Within HSE06-D3(BJ)//r2SCAN+rVV10, the reaction O-H* + AlMe2(OiPr) → O-AlMe(OiPr)* + CH4 (first ligand exchange) on α-cristobalite SiO2(101) with single silanols (one OH per surface Si) at 4.9 per nm² (1.63 nm² supercell) (remark: r2SCAN+rVV10 missed its lab check on barriers) is found to have an activation barrier relative to the adsorbed state of 0.57 eV, a transition-state energy relative to the separated reactants of -1.05 eV and an E_a,rev (from adsorbed products) of 2.25 eV. The reaction BH3(g) → BH2* + H* (dissociative adsorption) at the two atoms of one dimer (bare Si and bare Si) on bare Si(001)-(2×1) surface, biaxial strain −1.5% (2.29 nm² supercell) was studied in HSE06-D3(BJ)//r2SCAN+rVV10 (remark: r2SCAN+rVV10 missed its lab check on barriers), where its activation barrier relative to the adsorbed state equals 0.08 eV, its transition-state energy relative to the separated reactants equals -2.03 eV and its E_a,rev equals 0.02 eV.